Computed values

Within r²SCAN+rVV10//rev-vdW-DF2, Ni–N bond scission of NiN* to Ni* + N* over the Al termination of NiAl(100) (remark: the same calculation in rev-vdW-DF2 missed its lab check) is found to have an Ea from the adsorbed reactant of 0.22 eV.
the surface reaction COOH_ads → CO₂_ads + H_ads on Rh(211) with 5.6 × 10¹⁴ cm⁻² of preadsorbed CO (in-plane cell area 1.07 nm²) was studied in r²SCAN+rVV10//rev-vdW-DF2 (remark: the same calculation in rev-vdW-DF2 missed its lab check on clean surfaces' barriers; the barrier may be too high, as the path starts above the reactants' lowest state; the slab's lower magnetic state isn't used), where its Ea from the adsorbed reactant equals 0.97 eV and its activation energy of the reverse reaction from the separately adsorbed products equals 0.81 eV.
CH₃OH* → CH₂OH* + H* on Ru(10-15) precovered with 1.2 dmbd nm⁻² (1.69 nm² cell, dmbd: 2,3-dimethylbutadiene) was studied in optB88-vdW//rev-vdW-DF2 (remark: the same calculation in rev-vdW-DF2 missed its lab check on clean surfaces' barriers), where its Ea from the adsorbed reactant equals 0.48 eV and its activation energy of the reverse reaction from the separately adsorbed products equals 0.96 eV.
the reaction IrCp(CO)* → Ir(Cp)* + CO* on Ir(100) was studied in optB88-vdW//rev-vdW-DF2 (remark: the same calculation in rev-vdW-DF2 missed its lab check; an adsorbate's ring lies on the surface, and has nearly left its metal; an earlier saddle may be higher), where its Ea from the adsorbed reactant equals 0.42 eV.
Within optB88-vdW//rev-vdW-DF2, the surface reaction HCHO_ads → HCO_ads + H_ads on Mo(110) with 6.2 × 10¹⁴ cm⁻² of preadsorbed I (in-plane cell area 1.12 nm²) (remark: the same calculation in rev-vdW-DF2 missed its lab check on clean surfaces' barriers) is found to have an Ea from the adsorbed reactant of 0.46 eV, an activation energy of the reverse reaction from the separately adsorbed products of 0.95 eV and an ETS(covered) − ETS(clean), both relative to the gas phase of 0.95 eV.
Within r²SCAN+rVV10//rev-vdW-DF2, dissociation of adsorbed CH₃N into CH₂N* and H* on Al-terminated Ni₂Al₃(10-11) (remark: the same calculation in rev-vdW-DF2 missed its lab check) is found to have an Ea from the adsorbed reactant of 0.90 eV.
CHCHCHCHCHC(ads) → CCHCHCHCHC(ads) + H(ads) on RuAl(110) with mixed Al/Ru termination was studied in RPBE//rev-vdW-DF2, where its Ea from the adsorbed reactant equals 0.45 eV.
splitting of CHCHC* into CHC* + CH* on the mixed silicon/titanium-terminated Ti₅Si₃(0001) surface was studied in RPBE//rev-vdW-DF2 (remark: the program warned about an electronic state), where its Ea from the adsorbed reactant equals 1.34 eV.